When the product complex of the gas-phase reaction Si(OCH3)3(CH2CH2CH3) + Si(O)(OSiH3)3 → Si(OCH2)(OCH3)2(CH2CH2CH3) + Si(OH)(OSiH3)3 (doublet; second reactant: a molecular model of a non-bridging oxygen, which is an Si-O radical; surface modeled: silica) is calculated with ωB97M-V//ωB97X-D3(BJ) (remark: not checked against measurements), the enthalpy at 298 K with respect to the infinitely separated reactants is -150.4 kJ/mol.
We ran hybrid DFT (HSE06) on selenium at the oxygen position in monoclinic indium gallium zinc oxide in P2/m, no. 10 (cation-ordered model, O sublattice site surrounded by 1 Ga + 3 In at 2.15 Å on average, spin moment 0 μB at charge +6 and 1 μB at charge +5, higher-energy local minimum at charge +6) (remark: it has rearranged away from the named sites; the same atoms are lower as another defect; a lower electronic state was found; one charge is never the lowest (negative U); an unsure charge correction; from an extrapolated curve; such values missed their lab check) and found that its Franck–Condon shift d_FC in charge state +5, from the geometry of charge state +6 is 2.29 eV.
When gaseous Hf(SiMe3)(OMe)3 (name: trimethoxo(trimethylsilyl)hafnium) is calculated with ωB97X-D3(BJ), the charge on the Hf atom from Hirshfeld population analysis (HPA) is 0.73 e, the Hirshfeld charge on the trimethylsilyl ligand is -0.14 e and the net charge of each methoxo ligand from Hirshfeld analysis is -0.20 e.
We ran DFT (PBEsol) on the Σ39 (752)[-111] symmetric tilt grain boundary in fcc Cu (remark: not checked against measurements) and found that its separation energy is 2.93 J m⁻².
We ran r2SCAN ΔSCF on HSE06 geometries on a Si atom (bonded to 1 O at 1.65 Å and 3 Si at 2.32 to 2.41 Å; 4.0 Å from the defect's centre; 2.7 Å into the Si from the interface) at a regular Si-Si bond with added H (charge -1; 1.6 Å into the Si from the interface) in a stack of Si(001)–SiO₂ interface model 2 (remark: atoms' shifts narrowly missed their lab check; one small model of the interface; the frozen core made Si's shifts 12% too large in test molecules) and found that its silicon 2p core-electron binding energy relative to its average inside the Si with the defect absent is 0.40 eV.
We ran transition-state theory on HSE06-D3(BJ)//r2SCAN+rVV10 on dimethylbis(methylcyclopentadienyl)hafnium adsorbed on a full inhibitor layer of acetylacetone (enol) (bound by Hacac + NH2* → C5H7O2* + NH3; 3.4 per nm²) on amorphous Si3N4 with 4.3 NH2 and 4.3 NH per nm² (1.16 nm² cell) (remark: not checked against measurements; one patch of a glass that a learned potential made; the slab has a lower form; with estimated vibrations) and found that its activation energy of non-dissociative desorption at 250 °C (Arrhenius) is 0.68 eV, its log10(k_des/s⁻¹) for molecular desorption at 150 °C is 10.2, its log10(k_des/s⁻¹) for molecular desorption at 250 °C is 11.8 and its log10(k_des/s⁻¹) for molecular desorption at 350 °C is 12.9.
We ran DFT (PBEsol) on random substitution of carbon by boron in cubic tantalum(IV) carbide in Fm3̄m, no. 225 (C-site fraction 24%, overall site fraction 12.0/100) and found that its electronic density of states at the Fermi energy, N(E_F) is 0.29 states/(eV atom).
We ran RPBE//rev-vdW-DF2 on adsorbed CH₃O on Al-terminated Al₃Ti(110) (remark: the same calculation in rev-vdW-DF2 missed its lab check) and found that its energy of formation from CH₄(g), H₂O(g) and H₂(g) is 0.37 eV.
We ran transition-state theory on CCSD(T)//PBE0-D3(BJ) with Lindemann falloff on the gas-phase reaction BHI2 → BI + HI (remark: the same calculation in ωB97M-V missed its lab check on main-group rates; the saddle lies below the separated products) and found that its log10(k_uni/s⁻¹) at 300 °C, 100 Pa N₂ buffer gas is -17.2.
We ran r2SCAN ΔSCF on r2SCAN+rVV10 geometries on a surface Mo atom (bonded to O and 10 Mo, and to 2 O of the adsorbate; 1.1 Å below the adsorbate-free surface's top heavy atom; Mo-O 2.23 Å, Mo-Mo 2.60 to 3.22 Å, Mo-adsorbate O 2.13 to 2.23 Å) beside reacted hexafluoroacetylacetone (enol) (split into C5HF6O2 (on Mo) and H (on O)) on Mo(110), with half a layer of O in threefold hollows (2×1) (coverage 0.89 per nm²) (remark: its lab check passed, but had no case like this; other products may be lower) and found that its Mo 3d5/2 binding energy (referenced to the Fermi level, calibrated to one measured line) is 228.29 eV, its binding energy offset of the molybdenum 3d5/2 photoemission peak from the substrate's own peak is 0.39 eV, its initial-state component of the Mo 3d5/2 binding energy shift with respect to the substrate line is 0.56 eV and its core-hole screening contribution to the Mo 3d5/2 BE shift relative to the substrate signal is -0.17 eV.
When the reaction [C2H3O2]* + Hf(OtBu)4 → OtBu* + [C2H3O2]Hf(OtBu)3* (Hf(OtBu)4 = tetrakis(tert-butoxo)hafnium) at a full inhibitor layer of acetic acid (bound by AcOH → C2H3O2* + ½ H2; 7.6 per nm²) on clean (0001) surface of ruthenium (cell footprint 1.57 nm², gas pressure set to 10 Pa) is calculated with transition-state theory on rev-vdW-DF2//r2SCAN+rVV10 (remark: not checked against measurements; a surface atom is drawn up, over an unknown barrier; from a constrained structure, not a true saddle; its electronic state is in doubt; with estimated vibrations), the log10 of the surface reaction rate constant relative to the adsorbed state, k in s⁻¹, T = 250 °C is -56.4.
When a ferroelectric o-phase (Pca21) Hf₀.₅Zr₀.₅O₂ (001) layer between two grounded W (110) contacts (8 cation planes thick, ordered alloy, bcc W strained to fit the film, abrupt single-domain model, polarization counted from cubic fluorite, with 1/2 O added and 1/2 H added for each outermost cation at its top interface, polarized away from the top interface) is calculated with PBEsol on r2SCAN+rVV10 geometries (remark: not checked against measurements; includes any change in the interface's reconstruction), the energy change from the stoichiometric interface (relative to O2 and H2 at 0 K, uncorrected) is -4.36 eV per OH added.